DFT results

Task: estimate the r²SCAN result for an In atom (neighbours O at 2.07, 2.08, 2.08, 2.23 and 2.38 Å; nearest metal In at 2.97 Å; 6.09 Å from the defect) at an O vacancy holding one H (charge 0; as H on metal; the missing O was bonded to 2 In and 1 Zn; nearest metals Zn at 1.8 Å, In at 1.8 Å, In at 3.3 Å, Ga at 3.5 Å and In at 3.5 Å) in a-InGaZnO (In:Ga:Zn = 4:2:3) (remark: not checked against measurements; a learned potential made the glass; it may ionize in a larger cell; this method's Ga and In couplings were 30 to 70% too small in two measured radicals; the isotropic part lacks core polarization; this form is never the stable one in HSE06).
Answer: ¹¹⁵In isotropic hyperfine coupling constant 85.1 MHz, ¹¹⁵In hyperfine interaction along the principal axis of weakest coupling 83.0 MHz, ¹¹⁵In hyperfine coupling tensor principal component (intermediate in magnitude) 84.1 MHz and ¹¹⁵In HFCC (largest-magnitude principal component) 88.2 MHz

Task: estimate the HSE06 on r2SCAN geometries result for an In atom (neighbours O at 2.13, 2.14 and 2.32 Å; nearest metal Zn at 2.88 Å; 2.36 Å from the defect) with the most spin in its sphere at an O vacancy holding one H (charge 0; as H on metal; the missing O was bonded to 3 In and 1 Zn; nearest metals Zn at 1.8 Å, In at 2.2 Å, In at 2.4 Å, In at 2.4 Å and Ga at 3.7 Å) in a-InGaZnO4 (remark: not checked against measurements; a learned potential made the glass; it may ionize in a larger cell; this method's Ga and In couplings were 30 to 70% too small in two measured radicals; the isotropic part lacks core polarization; this form is never the stable one in HSE06).
Answer: ¹¹⁵In isotropic hyperfine coupling constant 6780 MHz, ¹¹⁵In hyperfine interaction along the principal axis of weakest coupling 6718 MHz, ¹¹⁵In hyperfine coupling tensor principal component (intermediate in magnitude) 6721 MHz and ¹¹⁵In HFCC (largest-magnitude principal component) 6901 MHz

Q: What does LAK on r2SCAN geometries give for the metal with the most spin at an O vacancy holding one H (charge 0; with one electron trapped on metals) in amorphous InGaO_x (In/Ga = 1/2) (remark: not checked against measurements; a learned potential made the glass; the isotropic part lacks core polarization; such forms are almost never the stable ones; some sites may ionize in a larger cell)?
A: The a_iso(¹¹⁵In), mean of 8 In sites is 5537 MHz, the ¹¹⁵In isotropic hyperfine constant A_iso (lowest of the 8 sites at which that atom is In) is 2413 MHz, the A_iso(¹¹⁵In) (max. of 8 sites where that metal is In) is 9283 MHz and the variation (1σ) of the isotropic hyperfine coupling constant of the ¹¹⁵In nucleus over 8 sites where that metal is In is 2577 MHz.

Q: What does r²SCAN give for an In atom (neighbours O at 2.13, 2.14, 2.15 and 2.21 Å; nearest metal Zn at 3.13 Å; 2.16 Å from the defect) with the most spin in its sphere at an O vacancy with one H 3.1 Å away (charge 0; as H on metal; the missing O was bonded to 2 In and 2 Ga; the metals nearest to the vacant site are Zn at 2.2 Å, In at 2.2 Å, In at 2.3 Å, In at 2.5 Å and Ga at 3.6 Å) in a-InGaZnO (In:Ga:Zn = 3:2:1) (remark: not checked against measurements; a learned potential made the glass; it may ionize in a larger cell; this method's Ga and In couplings were 30 to 70% too small in two measured radicals; the isotropic part lacks core polarization; this form is never the stable one in HSE06)?
A: The ¹¹⁵In isotropic hyperfine coupling constant is 3254 MHz, the ¹¹⁵In hyperfine interaction along the principal axis of weakest coupling is 3199 MHz, the ¹¹⁵In hyperfine coupling tensor principal component (intermediate in magnitude) is 3202 MHz and the ¹¹⁵In HFCC (largest-magnitude principal component) is 3360 MHz.

Task: estimate the LAK on r2SCAN geometries result for an In atom (neighbours O at 2.04, 2.12, 2.15, 2.16, 2.21 and 2.61 Å; nearest metal Ga at 3.03 Å; 4.93 Å from the defect) at an O vacancy holding one H (charge 0; as H on metal; the missing O was bonded to 2 Ga and 1 Zn; nearest metals Zn at 1.7 Å, Ga at 1.9 Å, Ga at 1.9 Å, Ga at 3.1 Å and Zn at 3.3 Å) in amorphous In-Ga-Zn oxide (In:Ga:Zn = 1:2:1) (remark: not checked against measurements; a learned potential made the glass; it may ionize in a larger cell; the isotropic part lacks core polarization; this form is never the stable one in HSE06).
Answer: ¹¹⁵In isotropic hyperfine coupling constant 201 MHz, ¹¹⁵In hyperfine interaction along the principal axis of weakest coupling 196 MHz, ¹¹⁵In hyperfine coupling tensor principal component (intermediate in magnitude) 196 MHz and ¹¹⁵In HFCC (largest-magnitude principal component) 209 MHz

Q: What does LAK on r2SCAN geometries give for an In atom (neighbours O at 2.11, 2.20, 2.22, 2.25, 2.28 and 2.29 Å; nearest metal Ga at 3.28 Å; 6.25 Å from the defect) at an O vacancy with one H 4.3 Å away (charge 0; as H on metal; the missing O was bonded to 3 Ga; the metals nearest to the vacant site are Ga at 1.7 Å, Zn at 2.0 Å, In at 2.1 Å, Ga at 3.1 Å and Zn at 3.4 Å) in amorphous In-Ga-Zn oxide (In:Ga:Zn = 1:4:1) (remark: not checked against measurements; a learned potential made the glass; the isotropic part lacks core polarization; this form is never the stable one in HSE06)?
A: The ¹¹⁵In isotropic hyperfine coupling constant is 19.0 MHz, the ¹¹⁵In hyperfine interaction along the principal axis of weakest coupling is 18.6 MHz, the ¹¹⁵In hyperfine coupling tensor principal component (intermediate in magnitude) is 19.0 MHz and the ¹¹⁵In HFCC (largest-magnitude principal component) is 19.3 MHz.

Task: estimate the HSE06 on r2SCAN geometries result for an In atom (neighbours O at 2.04, 2.07, 2.13 and 2.15 Å; nearest metal Zn at 3.14 Å; 2.51 Å from the defect) at an O vacancy with one H 4.2 Å away (charge 0; as H on metal; the missing O was bonded to 1 In and 2 Ga; the metals nearest to the vacant site are In at 1.9 Å, Zn at 2.0 Å, In at 2.4 Å, In at 2.5 Å and Ga at 3.4 Å) in amorphous In-Ga-Zn oxide (In:Ga:Zn = 4:1:1) (remark: not checked against measurements; a learned potential made the glass; the structure isn't a minimum in HSE06; this method's Ga and In couplings were 30 to 70% too small in two measured radicals; the isotropic part lacks core polarization; this form is never the stable one in HSE06).
Answer: ¹¹⁵In isotropic hyperfine coupling constant -38.0 MHz, ¹¹⁵In hyperfine interaction along the principal axis of weakest coupling -25.5 MHz, ¹¹⁵In hyperfine coupling tensor principal component (intermediate in magnitude) -43.0 MHz and ¹¹⁵In HFCC (largest-magnitude principal component) -45.6 MHz

Task: estimate the r²SCAN result for an In atom (neighbours O at 2.07, 2.12, 2.15, 2.16 and 2.44 Å; H at 2.07 Å; nearest metal Zn at 3.00 Å; 2.07 Å from the defect) at an O vacancy with one H 2.3 Å away (charge 0; as H on metal; the missing O was bonded to 2 In and 1 Ga; the metals nearest to the vacant site are Ga at 1.7 Å, In at 1.8 Å, In at 2.5 Å, Ga at 2.9 Å and Zn at 3.1 Å) in a-InGaZnO (In:Ga:Zn = 2:3:1) (remark: not checked against measurements; a learned potential made the glass; this method's Ga and In couplings were 30 to 70% too small in two measured radicals; the isotropic part lacks core polarization; this form is never the stable one in HSE06).
Answer: ¹¹⁵In isotropic hyperfine coupling constant 311 MHz, ¹¹⁵In hyperfine interaction along the principal axis of weakest coupling 285 MHz, ¹¹⁵In hyperfine coupling tensor principal component (intermediate in magnitude) 287 MHz and ¹¹⁵In HFCC (largest-magnitude principal component) 360 MHz

Q: What does r²SCAN give for an In atom (neighbours O at 2.08, 2.12, 2.12, 2.14, 2.21 and 2.54 Å; nearest metal Zn at 3.20 Å; 4.69 Å from the defect) at an O vacancy holding one H (charge 0; as H on metal; the missing O was bonded to 2 In and 1 Zn; nearest metals In at 2.1 Å, In at 2.2 Å, Zn at 2.8 Å, In at 3.5 Å and Zn at 3.7 Å) in amorphous InZnO_x (In/Zn = 2/1) (remark: not checked against measurements; a learned potential made the glass; it may ionize in a larger cell; this method's Ga and In couplings were 30 to 70% too small in two measured radicals; the isotropic part lacks core polarization; this form is never the stable one in HSE06)?
A: The ¹¹⁵In isotropic hyperfine coupling constant is 75.0 MHz, the ¹¹⁵In hyperfine interaction along the principal axis of weakest coupling is 73.3 MHz, the ¹¹⁵In hyperfine coupling tensor principal component (intermediate in magnitude) is 73.7 MHz and the ¹¹⁵In HFCC (largest-magnitude principal component) is 78.0 MHz.

Q: What does r²SCAN give for an In atom (neighbours O at 2.12, 2.17, 2.18, 2.21, 2.22 and 2.32 Å; nearest metal In at 3.27 Å; 5.33 Å from the defect) at an O vacancy holding one H (charge 0; as H on metal; the missing O was bonded to 2 In and 1 Ga; nearest metals In at 2.0 Å, Ga at 2.2 Å, Ga at 2.9 Å, In at 3.3 Å and In at 3.6 Å) in amorphous InGaO_x (In/Ga = 3/1) (remark: not checked against measurements; a learned potential made the glass; it may ionize in a larger cell; this method's Ga and In couplings were 30 to 70% too small in two measured radicals; the isotropic part lacks core polarization; this form is never the stable one in HSE06)?
A: The ¹¹⁵In isotropic hyperfine coupling constant is 283 MHz, the ¹¹⁵In hyperfine interaction along the principal axis of weakest coupling is 280 MHz, the ¹¹⁵In hyperfine coupling tensor principal component (intermediate in magnitude) is 281 MHz and the ¹¹⁵In HFCC (largest-magnitude principal component) is 288 MHz.

Q: What does HSE06 on r2SCAN geometries give for an In atom (neighbours O at 2.07, 2.08, 2.13, 2.14 and 2.18 Å; nearest metal Zn at 2.82 Å; 5.03 Å from the defect) at an O vacancy holding one H (charge 0; as H on metal; the missing O was bonded to 2 In and 1 Zn; nearest metals Zn at 2.0 Å, In at 2.1 Å, In at 2.6 Å, Zn at 2.8 Å and Zn at 3.0 Å) in amorphous InZnO_x (In/Zn = 1/5) (remark: not checked against measurements; a learned potential made the glass; it may ionize in a larger cell; this method's Ga and In couplings were 30 to 70% too small in two measured radicals; the isotropic part lacks core polarization; this form is never the stable one in HSE06)?
A: The ¹¹⁵In isotropic hyperfine coupling constant is 90.0 MHz, the ¹¹⁵In hyperfine interaction along the principal axis of weakest coupling is 86.0 MHz, the ¹¹⁵In hyperfine coupling tensor principal component (intermediate in magnitude) is 87.0 MHz and the ¹¹⁵In HFCC (largest-magnitude principal component) is 96.0 MHz.